Calculated properties

Q: What does DD-r²SCANH give for the neutral $\mathrm{v_{P}}$ defect (site 1 of 2) in Al$_4$NP$_2$As (Pmm2) (32-atom simulation cell) (remark: doubtful: the run may have ended in a false, metastable or unconverged electronic or spin state)?
A: The calculated max. energy gap near E$_F$ is 0.516 eV, the calculated highest occupied to lowest unoccupied eigenvalue gap is 0.000 eV, the net spin magnetic moment per cell is 0.500 μ_B and the maximum spin magnetic moment on a single atom is 0.057 μ_B.

Task: estimate the DFT-PBEsol result for NbTe$_4$ (P4/mcc).
Answer: highest Γ-point phonon frequency of the simulation cell 227.1 cm⁻¹

Task: estimate the DFT-PBEsol result for VPdAu(1 0 0) surface (I4mm) (t$_{film}$ = 11.0 Å).
Answer: γ$_{surf}$ 1.98 J/m^2

Q: What does DFT-PBEsol give for a film, in (100) orientation, of HgTlCl (thickness ≈ 9 Å, indices referred to the ordered cell)?
A: The valence band maximum below the vacuum level is 5.14 eV.

Task: estimate the TM result for the $\mathrm{Zn_{Mn}}$ defect in CsMnF$_4$ (P4/n) (1 out of 4).
Answer: net spin magnetic moment per cell 11 μ_B and maximum spin magnetic moment on a single atom 3.536 μ_B

Task: estimate the PBEsol+SOC result for the $\mathrm{Cu_{In}}$ defect in corundum-type In$_2$O$_3$ (R$\bar{3}$c) (25% Cu substitution).
Answer: net spin magnetic moment per cell 1.996 μ_B, maximum spin magnetic moment on a single atom 0.876 μ_B and highest atom-resolved orbital moment m$_L$ in absolute value 0.082 μ_B

Task: estimate the hybrid DFT (HSE06) result for the $\mathrm{Ba_{La}}$ defect in low-temperature orthorhombic La$_2$CuO$_4$ (1 out of 8) (remark: doubtful: a missing or small moment may come from starting with too little spin, or none).
Answer: average DOS within approximately ±0.4 eV of the Fermi level 0.108 states/eV per atom

Q: What does BEEF-vdW give for Mn substituting for Y in Y2C3N6 (C2/m) (12.5% Mn)?
A: The net spin magnetic moment per cell is 4 μ_B and the maximum spin magnetic moment on a single atom is 3.773 μ_B.

Task: estimate the DFT-PBEsol result for CsBe$_2$I$_5$ (C2).
Answer: unit-cell parameter a 11.96 Å, lattice parameter b 6.059 Å and lattice parameter c 8.181 Å

Q: What does DFT-PBEsol give for MgPd$_2$Zn (P4/mmm)?
A: The average DOS within approximately ±0.4 eV of the Fermi level is 0.266 states/eV per atom.

Task: estimate the DFT (r2SCAN) result for the (010) surface of IrCo4Al5 (Cmmm) (10.1 Å film).
Answer: workfunction 4.93 eV

Task: estimate the hybrid DFT (HSE06) result for the $\mathrm{Ag_{Al}}$ defect in β1-Cu$_3$Al (1 out of 8) (remark: doubtful).
Answer: substitution energy E$_{sub}$ 1.14 eV